First-principles data

We ran rev-vdW-DF2//r²SCAN+rVV10 on (3-aminopropyl)triethoxysilane adsorbed on Si(100)-(2×1), with one H on each dimer atom (adsorbed without dissociation, 0.42/nm²) (remark: not checked against measurements) and found that its adsorption energy (negative if bound) is -0.60 eV.
We ran HSE06 + Boltzmann transport with a constant relaxation time on In₉Ir₂Ba in #191 (relaxed using the r2SCAN functional) (remark: the same calculation in r2SCAN missed its lab check on Hall coefficients for a constant mean free path) and found that its ordinary weak-field Hall coefficient at 295 K (negative if electron-like) (field along a) is 13.9 ×10⁻¹⁰ m³/C, its ordinary weak-field Hall coefficient at 295 K (negative if electron-like) (field along c) is 21.7 ×10⁻¹⁰ m³/C and its ordinary weak-field Hall coefficient at 295 K (negative if electron-like) (averaged over directions) is 16.5 ×10⁻¹⁰ m³/C.
When an isolated slab with 8 metal-atom layers built from bulk P21/c ZrO₂ in the (011) orientation (O → 2 Cl substitution, 1 per 38 Å² on each side) is calculated with r²SCAN+rVV10 (remark: not checked against measurements; the k-mesh can miss a band edge), the ionisation energy (mean of both faces) is 8.58 eV, the electron affinity (mean of both faces) is 4.46 eV and the theoretical band gap (counting any surface states) is 4.12 eV.
We ran r2SCAN meta-GGA on the L12 Al3Sc(111) / about 5 Å of melt-quenched TaN / L12 Al3Sc(111) junction (most stable of 3 small sampled cells, bottom-to-top order, close-packed rows aligned, the two electrodes aligned) (remark: this method missed its lab check; a learned potential made the glass; the film has reacted with the leads; the parted faces rebuild) and found that its relaxed work of separation (at the weakest rigid cut) is 2.34 J/m².
We ran CCSD(T)//ωB97X-D3(BJ) on the gas-phase ion-pair formation e⁻ + Au(CNMe) → Au⁺ + CNMe⁻ (as loosely held pieces) + e⁻ (CNMe: methyl isocyanide) (remark: not checked against measurements) and found that its thermochemical threshold energy at 0 K is 10.29 eV.
When an inhibitor layer of butylamine (bound by BuNH2 + OH* → C4H10N* + H2O) on SiOCH, modeled as methylated amorphous SiO₂ with 2.8 Si-CH₃ and 1.4 OH per nm² (surface cell area 1.45 nm²) is calculated with ωB97M-V//r²SCAN+rVV10 (remark: r2SCAN+rVV10 missed its lab check on layers' densities and losses; another form might fill its gaps; one patch of a glass that a learned potential made; the slab may have a lower form; this layer may not form), the saturation coverage (until sites run out or further molecules gain over 0.6 eV less than the first) is 0.7 molecules per nm².
We ran rev-vdW-DF2 on a single N dopant replacing a host atom 2.5 Å under the Mo(111) surface (N shifts off the site during geometry optimization) (remark: metastable, as a structure with a displaced host atom lies lower) and found that its height of N above the clean surface's top atoms is -1.68 Å, its displacement of N from the lattice site is 1.44 Å, its distance from N to the nearest Mo is 1.95 Å, its Bader charge of N is -1.32 e and its largest displacement of a host atom is 0.42 Å.
When Sr₃Li₂ in #136 (relaxed using the r2SCAN functional) is calculated with GGA-PBEsol (remark: the structure isn't fully relaxed), the mean Fermi velocity is 3.43 ×10⁵ m/s.
When the gas-phase reaction MoO2(NH2)2 → MoO2(NH2) + NH2 is calculated with CCSD(T)//PBE0-D3(BJ) (remark: not checked against measurements), the bond dissociation enthalpy at 298 K is 365.2 kJ/mol.
When an O atom (bonded to 1 In, 1 Ga and 1 Zn; 3.18 Å from the defect) at an O vacancy holding two H (charge +2; as one H on metal and a hydroxyl; the missing O was bonded to 3 In and 1 Zn; nearest metals In at 2.1 Å, In at 2.1 Å, In at 2.6 Å, Zn at 2.7 Å and Ga at 3.2 Å) in InGaZnO₄ (amorphous, quench rate = 3 K/ps) is calculated with r2SCAN meta-GGA (remark: such values missed their lab check; a learned potential made the glass), the quadrupole coupling C_Q of ¹⁷O is 4.37 MHz and the field-gradient asymmetry η is 0.35.
When NaPt3O4 in Pm-3n (r2SCAN structure) is calculated with r²SCAN + spin-orbit coupling, the mean Fermi velocity is 7.64 ×10⁵ m/s.
We ran ωB97M-V//r²SCAN+rVV10 on SiMe3F adsorbed on fluorinated monoclinic HfO2(-111), with 18.3 F per nm² (adsorbed without dissociation, 0.76/nm²) (remark: not checked against measurements; the surface is metastable, as it has a lower form; a bond of the surface opens) and found that its adsorption energy (negative if bound) is -1.16 eV.
When one Re atom on free-standing monolayer 1H-MoS2 with two S vacancies, one in each face and as close as they can be is calculated with r²SCAN+rVV10 (remark: not checked against measurements; leaving the opening costs more), the barrier to pass through the sheet from where it lands is 2.30 eV.
When the reaction Al(CH3)Cl* → Al(CH3)* + Cl* on Ru(0001) is calculated with harmonic transition-state theory on optB88-vdW//rev-vdW-DF2 (remark: the same calculation in rev-vdW-DF2 missed its lab check on barriers), the log10 of the forward rate constant in s⁻¹ (200 °C) is 12.0, the log10 of the forward rate constant in s⁻¹ (300 °C) is 12.1, the log10 of the forward rate constant in s⁻¹ (400 °C) is 12.1 and the log10 of the backward rate constant in s⁻¹ (300 °C, per site at unit coverages) is 9.2.
When indium-doped ZrO₂ in the polar Pca2_1 phase, In on 6.25% of cation sites with compensating V_O on 1.56% of O sites (coherently strained (111) film, -2% biaxial, disorder represented by one Zr₃₀In₂O₆₃ quasirandom cell, single ferroelectric domain, 1-axis long, 3-axis parallel to the fluorite-referenced polarization) is calculated with GGA-PBEsol (remark: not checked against measurements), the piezoelectric constant d33,f of a clamped film (along its normal) is -3.67 pm/V.
When Ge (Fd-3m) with Sb on 1.56% of the Ge sites (6.8×10²⁰ cm⁻³) (periodic array of neutral dopants, at the undoped r2SCAN lattice, no spin-orbit coupling, conduction band edge taken at L) is calculated with TASK on r²SCAN geometries (remark: the same calculation in HSE06 missed its lab check; the band edge that is followed isn't the host's outermost in this method), the theoretical change in the band gap on doping (between the host-like band edges) is -0.008 eV.
We ran GGA-PBEsol on anatase-type TiO₂ with Ti-site co-doping by 3 Ga and 3 Ta per 8 formula units (one special quasirandom structure, stress-free, space group P1, ideal anatase axes ordered a ≤ b, monodomain, fixed strain, T = 0 K) (remark: the same calculation in r2SCAN+rVV10 missed its lab check) and found that its permittivity between fields of ±1 MV/cm (along b) is 40.2, its polarization induced by 1 MV/cm (along b, in the stiffer sense) is 3.40 μC/cm², its energy density stored at 1 MV/cm (along b, in the stiffer sense) is 1.68 J/cm³, its polarization induced by 1 MV/cm (along b, in the softer sense) is 3.53 μC/cm² and its energy density stored at 1 MV/cm (along b, in the softer sense) is 1.76 J/cm³.
When the gas-phase dissociative electron attachment e⁻ + Ru(allyl)2 → Ru(allyl)⁻ + allyl is calculated with PBE0-D3(BJ)//ωB97X-D3(BJ) (remark: not checked against measurements; a ground state's spin is unsure; lacks the spin-orbit correction), the thermochemical threshold energy at 0 K is 2.69 eV.
When the surface reaction CF₃CHO_ads → CF₃CO_ads + H_ads on single-crystal Ir(211) is calculated with rev-vdW-DF2 (remark: not checked against measurements), the reaction energy (each species adsorbed separately) is -0.56 eV.
We ran HSE06 hybrid DFT on an iron–vacancy defect pair (FeGa–VN) in wurtzite gallium(III) nitride (charge +3, spin 5/2, about C3v symmetry, nucleus: Ga with 4 N at 1.93 to 2.08 Å, 4.41 Å from the atom with the most spin) and found that its quadrupole coupling eQVzz/h of ⁶⁹Ga is 30.7 MHz, its field-gradient asymmetry η is 0.00, its net spin on the atom (in its Voronoi cell) is 0.018 electrons, its net s spin on the atom (in its PAW sphere) is 0.003 electrons, its net p spin on the atom (in its PAW sphere) is 0.014 electrons and its net d spin on the atom (in its PAW sphere) is 0.003 electrons.
When near-interfacial V_O in an amorphous HfO₂/In₃GaZn₂O₈ bilayer, both layers amorphous (site with 1 Ga, 2 In and 1 Zn neighbors in amorphous In₃GaZn₂O₈, 6.4 Å away from interface 1) is calculated with r2SCAN meta-GGA (remark: one site in one model; not converged with the cell's size; a lower structure may be missing; the same calculation in HSE06 missed its lab check), the effective correlation energy U (charge +1) is -1.56 eV.
When CHCHCHCHC adsorbed on Si-terminated tetragonal MoSi2(112) is calculated with optB88-vdW//rev-vdW-DF2 (remark: the same calculation in rev-vdW-DF2 missed its lab check; the surface itself rearranges), the formation energy (against CH4(g) and H2(g)) is 5.04 eV.
When gaseous SeH(SiMe3)⁻ (doublet, in loosely held pieces, anion of: hydrido(trimethylsilyl)selenium) is calculated with ωB97X-D3(BJ) (remark: the ion is at best metastable), the zero-point energy is 3.110 eV.
When the reaction MoOCl4 → MoOCl3* + Cl* on clean Co(0001) surface (cell footprint 0.84 nm², gas pressure set to 10 Pa) is calculated with transition-state theory on optB88-vdW//r²SCAN+rVV10 (remark: r2SCAN+rVV10 missed its lab check on sticking probabilities; a lower path may exist; its electronic state is in doubt; the adsorbed molecule has a nearly broken bond; with estimated vibrations), the Arrhenius activation energy of the reaction from the adsorbed state (250 °C) is 0.21 eV, the log10 of the rate constant of the reaction from the adsorbed state in s⁻¹ (250 °C) is 10.4 and the log10 of the forward rate per site in s⁻¹, ignoring the reverse reaction (250 °C) is 4.2.
When the gas-phase reaction GaMe2(NHEt) → GaMe2 + NHEt is calculated with a collision-limit estimate on CCSD(T)//PBE0-D3(BJ) (remark: not checked against measurements), the log10 of an upper bound on the high-pressure rate constant in s⁻¹ (200 °C) is -21.9, the log10 of an upper bound on the high-pressure rate constant in s⁻¹ (300 °C) is -14.7 and the log10 of an upper bound on the high-pressure rate constant in s⁻¹ (400 °C) is -9.7.
When an extra La atom in organosilicate glass (SiCOH) with CH2 as a quarter of its bridges (mean over cells' lowest sites) is calculated with r2SCAN meta-GGA (remark: not checked against measurements; the glass is a bond-switching model), the transition level above valence band (+3/+2) is 1.53 eV, the transition level above valence band (+2/+1) is 1.65 eV and the transition level above valence band (+1/0) is 4.28 eV.
We ran r2SCAN meta-GGA on an O vacancy holding one H in amorphous In-Ga oxide (In:Ga = 1:5) (Ga–H configuration (1.53 Å), 2.23 Å between H and the closest O, charge state q = +1) (remark: a learned potential made the glass; this method's wavenumbers just missed their lab check) and found that its highest harmonic wavenumber of H is 2084 cm-1 and its Bader charge of H is -0.36 e.
When cerium-doped Hf₀.₅Zr₀.₅O₂, monoclinic P21/c polymorph, 6.25% cation-site doping (in-plane lattice fixed to the polar phase's (111) plane at +1% biaxial strain, most stable orientation of this phase, one Hf₁₅Zr₁₅Ce₂O₆₄ special quasirandom structure) is calculated with r²SCAN+rVV10, the effective coordination number of Ce is 6.6, the mean bond length of Ce is 2.245 Å, the effective coordination number of Hf is 6.7, the mean bond length of Hf is 2.125 Å, the effective coordination number of Zr is 6.7 and the mean bond length of Zr is 2.137 Å.
When the reaction SiF(CH3)2* → Si(CH3)2* + F* on W(110) is calculated with RPBE//rev-vdW-DF2 (remark: not checked against measurements), the reaction energy (each species adsorbed separately) is 0.12 eV.
When Nb-doped InGaZnO₄ (R3m, 25% of Ga sites substituted, 3.1×10²¹ cm⁻³) (periodically doped crystal, Ga and Zn segregated by layer, neutral dopants in a C_s configuration, cell held at the pristine r2SCAN size and shape, no spin-orbit interaction) is calculated with LAK on r²SCAN geometries (remark: not checked against measurements; another form is close in energy, and other methods may prefer it; dopant states pin the Fermi level, so the carrier count is an estimate), the share of the conduction band edge on Nb is 2.6 % and the spin splitting of the conduction band edge (minority minus majority) is 0.079 eV.
We ran PBE0-D3(BJ)/SMD//B3LYP-D4 on acid attack by aqueous H₃O⁺ on the silicon nitride model cluster Si(NH₂)₂F-NHSiH₃ with hydrolysis of its Si–N bond (with 2 extra explicit water molecules and 1 M etchant, via an associative route other than the lowest route identified) (remark: this method missed its lab check; rough, as a constrained structure stands in for a saddle; ωB97M-V's Si-N barriers are far below those from measured etch rates) and found that its Gibbs energy barrier at 25 °C (largest rise from the reactants or any minimum reached first) is 55.2 kJ/mol.
We ran PBEsol on HSE06 geometries on the mean line of the regular O atoms inside the amorphous SiO2 in a stack of nitrided SiO2 on Si(110) (remark: one small model of the interface) and found that its standard deviation over atoms of the initial-state O 1s shift is 0.14 eV.